First-principles data

Crystal; Space group; System; experiment; Method; Result
Ge3Sc2SeTe5; R3m; -; -; r2SCAN+rVV10; "density 5.585 g/cm³; mean distance to the nearest neighbour 2.788 Å; lattice constant a 4.031 Å; lattice constant c 64.95 Å; mean distance from the Sc site to its 6 nearest neighbours 2.913 Å"
carbon ditelluride; Ibam; -; -; r2SCAN+D3(BJ); "density 4.298 g/cm³; mean distance to the nearest neighbour 1.906 Å; lattice constant a 6.511 Å; lattice constant b 8.644 Å; lattice constant c 7.338 Å; mean distance from the Te site to its first shell of neighbours 1.906 Å"
antimony(III) oxyfluoride; Pna21; -; -; r2SCAN+D3(BJ); "density 5.148 g/cm³; mean distance to the nearest neighbour 1.972 Å; lattice constant b 7.811 Å; lattice constant c 4.461 Å; mean distance from the Sb site to its 3 nearest neighbours 1.973 Å"
Ti2Co; I4/mcm; -; -; r²SCAN; "density 5.815 g/cm³; mean distance to the nearest neighbour 2.515 Å; lattice constant a 5.841 Å; lattice constant c 5.178 Å; mean distance from the Ti site to its 15 nearest neighbours 2.939 Å"
aluminum monotelluride; Fm-3m; -0.75% [001] uniaxial strain; -; r²SCAN; "density 5.173 g/cm³; mean distance to the nearest neighbour 2.899 Å; shortest distance from Al to its first shell of neighbours 2.899 Å; longest distance from Al to its first shell of neighbours 2.926 Å; mean transverse strain 0.170 %"
Nb; Im-3m; -2% biaxial strain in the (001) plane; unstrained Nb (cubic, Im-3m): density = 8.57 g/cm³ (298 K); r²SCAN; "density 8.727 g/cm³; mean distance to the nearest neighbour 2.844 Å; shortest distance from Nb to its first shell of neighbours 2.844 Å; longest distance from Nb to its first shell of neighbours 2.844 Å; strain normal to the (001) plane 2.246 %"
Sr3GaO; Pm-3m; -; -; r²SCAN; "density 4.291 g/cm³; mean distance to the nearest neighbour 2.777 Å; lattice constant a 5.128 Å; mean distance from the Ga site to its 12 nearest neighbours 3.626 Å"
MoGe; Pm-3m; -; -; r²SCAN; "density 9.338 g/cm³; mean distance to the nearest neighbour 2.690 Å; lattice constant a 3.107 Å; mean distance from the Ge site to its 8 nearest neighbours 2.690 Å"
AgRhCuSi; F-43m; -; -; r²SCAN; "density 9.302 g/cm³; mean distance to the nearest neighbour 2.598 Å; lattice constant a 5.999 Å; mean distance from the Ag site to its 8 nearest neighbours 2.598 Å"
CaNiAg4; P-6m2; -; -; r²SCAN; "density 7.621 g/cm³; mean distance to the nearest neighbour 2.781 Å; lattice constant a 5.499 Å; lattice constant c 4.412 Å; mean distance from the Ag site to its first shell of neighbours 2.734 Å"
AgHg2AlSe2S2; Cm; -; -; r²SCAN; "density 6.217 g/cm³; mean distance to the nearest neighbour 2.436 Å; lattice constant a 15.11 Å; lattice constant b 4.065 Å; lattice constant c 7.141 Å; β of the conventional cell 112.6 °"
MgSO4; I-4; -; MgSO4 (Cmcm): density = 2.93 g/cm³; HSE06; "density 1.881 g/cm³; mean distance to the nearest neighbour 1.543 Å; lattice constant a 5.270 Å; lattice constant c 7.652 Å; mean distance from the S site to its 4 nearest neighbours 1.466 Å"
VMoSi2Ge2; Cm; -; -; r²SCAN; "density 6.956 g/cm³; mean distance to the nearest neighbour 2.601 Å; lattice constant a 8.615 Å; lattice constant b 3.231 Å; lattice constant c 6.442 Å; β of the conventional cell 111.9 °"
Heusler MnFe2Si; -; -0.75% [001] uniaxial strain; -; PBEsol; "density 7.693 g/cm³; mean distance to the nearest neighbour 2.390 Å; shortest distance from Si to its first shell of neighbours 2.390 Å; longest distance from Si to its first shell of neighbours 2.390 Å; mean transverse strain 0.361 %"
Cd2MnCl6; P-31m; -; -; r2SCAN+rVV10; "density 3.787 g/cm³; mean distance to the nearest neighbour 2.563 Å; lattice constant a 6.541 Å; lattice constant c 5.827 Å; mean distance from Cl to its 3 nearest neighbours 2.603 Å"
lithium hexahydridoplatinate(IV); Fm-3m; ε_biax = +1.2% in the (001) plane; -; r²SCAN; "density 4.688 g/cm³; mean distance to the nearest neighbour 1.796 Å; shortest distance from Li to its first shell of neighbours 2.372 Å; longest distance from Li to its first shell of neighbours 2.394 Å; strain normal to the (001) plane -0.692 %"